Calculated properties

Formula  Case  Method  Remark  Result
RuCp2 adsorbed on bare rutile SnO2(110)  not dissociated, surface concentration 0.78E14 cm-2  HSE06-D3//r2SCAN+rVV10  not checked against measurements; depends on the slab's thickness  adsorption energy E_ads (negative = exothermic) -1.29 eV
amorphous oxide with a metal composition of In:Ga:Zn = 2:1:3  O atom (bonded to 2 In and 1 Ga; 3.93 Å from the defect) at interstitial H (charge -1; as a hydroxyl; nearest metals In at 2.5 Å, Zn at 2.7 Å, In at 2.8 Å, In at 2.8 Å and In at 3.1 Å)  HSE06 on r2SCAN geometries  such values missed their lab check; a learned potential made the glass; it may ionize in a larger cell; metals trap two of the electrons, and in HSE06 such forms are almost never as stable as charge +1; includes a lasting rearrangement of the glass  electric quadrupole coupling constant C_Q of the O-17 nucleus 5.72 MHz
chlorine incorporated in place of oxygen in an amorphous oxide of In, Ga and Zn in the atomic ratio 1:3:6  at an O site with original Zn–O bond lengths of 1.93, 1.98, 2.00 and 2.11 Å  r²SCAN  a learned potential made the glass; not checked against measurements; one site in one model; in a larger cell the conduction band may take its electrons  (+/−) thermodynamic transition level below the conduction band edge -1.14 eV
SiO2 on Si(110)  O atom (bonded to 2 Si at 1.64 to 1.67 Å with an angle of 120°; 1.5 Å from the defect's centre; 0.2 Å into the Si from the interface) at a Si vacancy (charge -1; spin moment 1 μB; 1.0 Å into the Si from the interface) in a stack  PBEsol ΔSCF on HSE06 geometries  atoms' shifts narrowly missed their lab check; one small model of the interface; the mean of any spin-split line  defect-induced shift in the O 1s binding energy of the same atom -0.24 eV